With PBEsol ΔSCF on r2SCAN geometries, we obtain for a defect pair of a fluorine atom occupying an oxygen lattice site and a silicon atom occupying a zirconium lattice site in baddeleyite (zirconia) (charge +1, on the O site with 3 Zr at 2.05 to 2.16 Å, atom: Si with 5 O at 1.71 to 1.83 Å, part of the defect) (remark: such values missed their lab check; the frozen core may make Si's shifts 10 to 20% too large) a Si 2p core-level shift with respect to Si_Zr in the 0 charge state of 0.39 eV.
Calculations on the reaction O-H* + Ta(NMe2)5 → O-Ta(NMe2)4* + HNMe2 (first ligand exchange) on amorphous HfO2 with 6.7 OH/nm² (1.19 nm² surface cell) with r2SCAN+rVV10 (remark: not checked against measurements; one patch of a glass that a learned potential made) yield an overall reaction energy, from separated reactants to separated products of -1.50 eV, an energy of the separated products relative to the separated reactants, at the best site found of -2.14 eV, a reaction energy to the adsorbed product state, referenced to the separated reactants, before desorption of -1.82 eV and an energy required to desorb the gaseous product of 0.32 eV.
With r2SCAN+rVV10, we obtain for one In atom on a perfect, vacancy-free 1T-HfS2 ML sheet (freestanding) (where the adatom comes to rest) (remark: this method missed its lab check) a distance from the sheet's mid-plane of 3.48 Å.
Calculations on the reaction Si-H + NH3 → Si-NH2 + H2 of one molecule with one Si-H bond in hydrogenated amorphous silicon carbide (SiC:H) with 42% H (modelled as Si40C44H60) (at one 1.5 Å bond picked for a low transition state, with the attacked Si bonded to 1 H and 3 C, and the leaving H to 1 Si) with PBE0-D3(BJ) on r2SCAN+rVV10 geometries (remark: barely checked against measurements; the glass is a bond-switching model; other bonds change too; probably about 0.2 eV too low, to judge by coupled cluster on molecules) yield a relative TS energy ΔE_TS (w.r.t. the gas-phase reactant and guest-free glass) of 1.48 eV and a barrier to reaction from the molecule's energetically most favourable state beside the bond of 1.75 eV.
Calculations on an O atom (bonded to 2 In, 1 Ga and 1 Zn; to 3 In and 1 Zn without the defect; 2.68 Å from the defect) at an O vacancy holding one H (charge -1; as H on metal; the missing O was bonded to 3 In and 1 Zn; nearest metals Zn at 1.8 Å, In at 2.2 Å, In at 2.7 Å, In at 2.8 Å and In at 3.4 Å) in amorphous In-Ga-Zn-O (In:Ga:Zn = 2:1:1) with r2SCAN (remark: such values missed their lab check; a learned potential made the glass; it may ionize in a larger cell; metals trap two of the electrons, and in HSE06 such forms are almost never as stable as charge +1; the sign means little, as η is near 1) yield a ¹⁷O quadrupole coupling C_Q (eQV_zz/h) of 2.00 MHz and an asymmetry parameter η of the electric field gradient tensor of 0.93.
Calculations on S/SiO2 (one atom on a pristine free-standing hexagonal bilayer) with RPBE-D3(0) on r2SCAN+rVV10 geometries (remark: barely checked against measurements) yield a BE at the most stable site (vs. gas-phase atom, positive if bound) of 0.06 eV.
With r2SCAN+rVV10, we obtain for In-doped wurtzite AlN with In on 16.7% of cation sites ((0001) film, +2% biaxial strain, one Al40In8N48 SQS) (remark: not checked against measurements) a stiffened longitudinal acoustic velocity along c of 9.22 km/s.
Calculations on Ga-doped wurtzite Al0.75Sc0.25N with Ga on 25% of cation sites (stress-free, Al24Sc12Ga12N48 SQS supercell, one configuration) with PBEsol yield a clamped static relative permittivity perpendicular to the c axis of 10.07 and a static dielectric constant along c at fixed strain of 12.74.
With r2SCAN+rVV10, we obtain for the reaction N-H* + MoO2Br2 → N-MoO2Br* + HBr on AlN(0001) fully covered by NH2 and NH3 in a 3:1 ratio, one per top Al site (1.00 nm² supercell) (remark: this method missed its lab check on barriers; the polar slab has an unscreened field) a transition-state level, with the zero of energy at the separated reactants of -0.25 eV.
Calculations on substitutional sulfur in silicon-I (charge +1, spin 1/2, about C3v symmetry, nucleus: Si with 4 Si at 2.35 to 2.37 Å, 2.35 Å from the atom with the most spin, mean of 9 alike) with PBEsol on HSE06 geometries yield a net unpaired spin inside the atomic Voronoi polyhedron of 0.009 electrons.
With ωB97M-V/SMD//B3LYP-D4, we obtain for the second intermediate in the aqueous cleavage of the Si-O bond of Si(OSiH3)F2-OSiH3 (a cluster model of SiO2) by water (helped by acetic acid) (3 further explicit waters, etchant at 1 mol/L, associative path; at this point: adduct) a Wiberg bond order (WBO) of the silicon–oxygen bond to the leaving group of 0.66, a central Si atomic charge (IAO) of 1.94 e and a q_IAO(leaving O) of -1.01 e.
Calculations on the reaction Sc* + 3 F* + 3 HCl(g) → Sc vacancy + ScCl3(g) + 3 HF(g) at a top Sc atom (originally bonded to 6 F) on ScF3(100) (6-fold coordinated site) (1.62 nm² surface cell) with rev-vdW-DF2//r2SCAN+rVV10 (remark: r2SCAN+rVV10 missed its lab check on which materials etch; includes a rearrangement of the surface; the vacancy's form may be peculiar to r2SCAN+rVV10) yield an energy of the overall reaction per atom removed of 4.87 eV.
Calculations on cyclo-[C(CH(CH3)2)CH2CH2CH(CH3)CHCH] on Ru(10-11) with r2SCAN+rVV10//rev-vdW-DF2 (remark: the same calculation in rev-vdW-DF2 missed its lab check) yield a reaction energy of formation from gaseous CH4 and gaseous H2 of 6.24 eV.
Calculations on one Sr atom on free-standing pristine monolayer 1H-MoSe2 with rev-vdW-DF2 on r2SCAN+rVV10 geometries (remark: not checked against measurements; assumes that the spin changes freely) yield a penetration barrier through the sheet from the landing site of 5.11 eV.
With scalar-relativistic r2SCAN, we obtain for the isolated neutral N–Si diatomic system (lowest electronic state found, unrestricted calculation) a total spin squared ⟨S²⟩ at an interatomic distance of 0.4 Å of 0.76, a total spin squared ⟨S²⟩ at an interatomic distance of 0.45 Å of 0.76, a total spin squared ⟨S²⟩ at an interatomic distance of 0.5 Å of 0.76, a total spin squared ⟨S²⟩ at an interatomic distance of 0.6 Å of 0.76, a total spin squared ⟨S²⟩ at an interatomic distance of 0.7 Å of 0.76 and a total spin squared ⟨S²⟩ at an interatomic distance of 0.8 Å of 0.76.
Calculations on the reaction RuO4 → RuO4* (in which the surface's Si-N bond parts) at a full inhibitor layer of benzenethiol (bound by PhSH + NH2* → C6H5S* + NH3; 3.4 per nm²) on amorphous Si3N4 surface with 4.3 NH2 nm⁻² and 4.3 NH nm⁻² (1.16 nm² supercell, gas pressure 10 Pa) with transition-state theory on rev-vdW-DF2//r2SCAN+rVV10 (remark: not checked against measurements; from a constrained structure, not a true saddle; its edge-sharing tetrahedra may be unusually reactive; one patch of a glass that a learned potential made; the slab has a lower form; with estimated vibrations) yield a log k (base 10, k in s⁻¹) for the surface reaction from the adsorbed state at 250 °C of -17.4.
Calculations on an O atom (neighbours Ga at 1.85 Å (which has 4 O), Zn at 1.87 Å (3 O), Zn at 1.95 Å (4 O); 3.82 Å from the defect) at an O vacancy holding one H (charge +1; as H on metal; the missing O was bonded to 2 In and 1 Zn; nearest metals In at 2.0 Å, In at 2.2 Å, Zn at 2.6 Å, Ga at 3.4 Å and Ga at 3.6 Å) in glassy InGaZnO4 with LAK on r2SCAN geometries (remark: such values missed their lab check; a learned potential made the glass; includes a lasting rearrangement of the glass) yield a ¹⁷O quadrupole coupling C_Q (eQV_zz/h) of 3.98 MHz and an asymmetry parameter η of the electric field gradient tensor of 0.18.
With RPBE//r2SCAN+rVV10, we obtain for the reaction BCl3(g) → BCl2* + Cl* (dissociative adsorption; BCl2 goes to the Ge atom and Cl to the Si atom) at neighbouring atoms of two dimers in one row (bare Si and bare Ge) on otherwise H-terminated Si(001)-(2×1) (2.36 nm² surface cell) (remark: not checked against measurements) a ΔE_rxn from the separated reactants to the product of -1.55 eV.
Calculations on gaseous NbS2 (name: niobium disulfide) with ωB97X-D3(BJ) yield a Hirshfeld partial charge on niobium of 0.64 e, a Hirshfeld (stockholder) charge of each S atom of -0.32 e, a Hirshfeld spin on Nb of 1.05 and a spin population (Hirshfeld) of each sulfur atom of -0.03.
Calculations on the gas-phase dissociation ZnMe(NC4H8) → Zn(NC4H8) + CH3 (ligand: pyrrolidino) with r2SCAN-D4//ωB97X-D3(BJ) (remark: not checked against measurements) yield a 0 K bond dissociation energy of 2.96 eV.
With r2SCAN, we obtain for an O atom (bonded to 3 In and 1 Zn; 3.08 Å from the defect) at an O vacancy holding two H (charge 0; as two H on metals; the missing O was bonded to 1 In and 3 Zn; nearest metals Zn at 1.9 Å, Zn at 2.1 Å, In at 2.1 Å, Zn at 2.8 Å and Zn at 3.3 Å) in amorphous In-Ga-Zn-O (In:Ga:Zn = 3:1:1) (remark: not checked against measurements; a learned potential made the glass; with the core hole its sign may differ) an initial-state ΔBE(O 1s) vs. the O mean in the defect-free film of 0.34 eV and an initial-state O 1s core-level shift (CLS) from the same atom's binding energy in the pristine structure of -0.17 eV.
With harmonic transition-state theory on optB88-vdW//rev-vdW-DF2, we obtain for the TaN(10-11) surface reaction Ta(NH2)I3* → Ta(NH)I3* + H* (ε phase, N-terminated slab) (remark: the same calculation in rev-vdW-DF2 missed its lab check on barriers; the barrier may be far too high, as the path may not begin at the reactant's lowest pose; no saddle was found on the path; a reactant or product has no intact minimum; further bonds break past the saddle) a log10 of the forward rate coefficient in s⁻¹ at 200 °C of 6.1, a log10 of the forward rate coefficient in s⁻¹ at 300 °C of 7.4 and a log10 of the forward rate coefficient in s⁻¹ at 400 °C of 8.3.
With B2GP-PLYP-D3(BJ)//ωB97X-D3(BJ), we obtain for gaseous ZrCl (name: zirconium monochloride) (remark: not checked against measurements; a ground state's spin is unsure) an adiabatic ionisation potential (AIP) of 6.46 eV.
Calculations on the ferroelectric orthorhombic phase of HfO2 with 12.5% Ce on cation sites, the dopants filling neighbouring cation layers perpendicular to [010] one after another (fully relaxed Hf28Ce4O64 supercell) with r2SCAN+rVV10 (remark: not checked against measurements) yield a mean optical dielectric constant of 5.02.